Computed values

Pt3SeS5 in R3 / rVV10 / V/N 19.6 Å³/atom